First-principles data

compound & space group & case & functional & remark & result \\
\hline
Co$_3$Ga$_2$Ge$_2$ (100) surface & No. 71 & 9.7 Å thin film & SG4 & - & vacuum work function 4.6 eV \\
Ti3Ta2C4 & C2/m & (001) surface, 6.5 Å film & vdW-DF-C09 & - & N(E) within ~0.2 eV of E$_F$ 0.752 states/eV per atom \\
Cu$_3$Ge & No. 221 & - & r2SCAN+SOC & doubtful: it includes the strain energy of another functional's geometry & heat of formation 0.0 eV per atom \\
Zr$_4$NiCu & No. 97 & - & DFT-LDA & - & N(E) within ~0.4 eV of E$_F$ 1.213 states/eV per atom \\